## Zr2Pt2SiGe3 (space group Pmm2)
DFT-LDA results
average nearest-neighbor distance around Ge (CN = 8): 2.711 Å